At the DFT-r2SCAN level, a silicon interstitial in rutile magnesium difluoride (space group P4$_2$/mnm, tetragonal) (remark: the guest may have taken a host atom's site) shows a minimum Si–F interatomic distance in charge state +2 of 1.69 Å. At the DD-RSH-CAM level, silicon incorporated on the fluorine sublattice in fluorite calcium difluoride shows a minimum Si–F interatomic distance in charge state +5 of 1.65 Å, a distance of the Si atom from the lattice site, charge +5 of 1.76 Å, a minimum Si–F interatomic distance in charge state +3 of 1.67 Å, a distance of the Si atom from the lattice site, charge +3 of 2.08 Å, a minimum Si–F interatomic distance in charge state +2 of 1.70 Å and a distance of the Si atom from the lattice site, charge +2 of 1.79 Å.